Computed values

* gas-phase reaction [BH2(NEt2)]2 → 2 BH2(NEt2): CCSD(T)//PBE0-D3(BJ) (remark: not checked against measurements) dissociation enthalpy ΔH at 298 K 87.8 kJ mol⁻¹
* the gas-phase reaction [BH2(vinyl)]2 → 2 BH2(vinyl): r2SCAN-D4//PBE0-D3(BJ) (remark: not checked against measurements) dissociation enthalpy ΔH at 298 K 137.2 kJ mol⁻¹
* the gas-phase reaction [ZrI4]2 → 2 ZrI4: ωB97M-V//PBE0-D3(BJ) (remark: not checked against measurements) dissociation enthalpy ΔH at 298 K 45.1 kJ mol⁻¹, Gibbs energy change on reaction at 298 K and 1 bar -3 kJ mol⁻¹, Gibbs energy change on reaction at 500 K and 1 bar -40 kJ mol⁻¹, Gibbs energy change on reaction at 700 K and 1 bar -76 kJ mol⁻¹
* gas-phase reaction [In(SiMe3)3]2 → 2 In(SiMe3)3: ωB97M(2)//PBE0-D3(BJ) (remark: not checked against measurements) dissociation enthalpy ΔH at 298 K 98.2 kJ mol⁻¹
* gas-phase reaction Ta2(CH3O)10 → 2 Ta(CH3O)5: PBE0-D3(BJ) (remark: not checked against measurements) ΔH_diss at 298 K 141.1 kJ mol⁻¹, reaction entropy at 298 K and 1 bar 243 J/(mol K)
* gas-phase reaction [Ba(OEt)2]2 → 2 Ba(OEt)2: ωB97M(2)//PBE0-D3(BJ) (remark: not checked against measurements) dissociation enthalpy ΔH at 298 K 213.0 kJ mol⁻¹
* the gas-phase reaction Cu2(Me-amd)2 → 2 Cu(Me-amd), Me-amd: N,N'-dimethylacetamidinate: ωB97M(2)//PBE0-D3(BJ) (remark: not checked against measurements) ΔH_diss at 298 K 447.8 kJ mol⁻¹
* gas-phase reaction [AlH2Cl]2 → 2 AlH2Cl: ωB97M-V//PBE0-D3(BJ) (remark: not checked against measurements) dissociation enthalpy ΔH at 298 K 122.7 kJ mol⁻¹, Gibbs energy change on reaction at 298 K and 1 bar 78 kJ mol⁻¹, Gibbs energy change on reaction at 500 K and 1 bar 47 kJ mol⁻¹, Gibbs energy change on reaction at 700 K and 1 bar 17 kJ mol⁻¹
* gas-phase reaction [InMe2(OiPr)]2 → 2 InMe2(OiPr): r2SCAN-D4//PBE0-D3(BJ) (remark: not checked against measurements) dissociation enthalpy ΔH at 298 K 210.9 kJ mol⁻¹
* the gas-phase reaction [InH2(NEtMe)]2 → 2 InH2(NEtMe): PBE0-D3(BJ) (remark: not checked against measurements) dissociation enthalpy ΔH at 298 K 192.5 kJ mol⁻¹, reaction entropy at 298 K and 1 bar 201 J/(mol K)
* gas-phase reaction [ZnMe(OMe)]2 → 2 ZnMe(OMe): PBE0-D3(BJ) (remark: not checked against measurements) dissociation enthalpy ΔH at 298 K 148.1 kJ mol⁻¹, reaction entropy at 298 K and 1 bar 157 J/(mol K)
* gas-phase reaction [HfPh4]2 → 2 HfPh4: PBE0-D3(BJ) (remark: not checked against measurements) dissociation enthalpy ΔH at 298 K 80.5 kJ mol⁻¹, reaction entropy at 298 K and 1 bar 269 J/(mol K)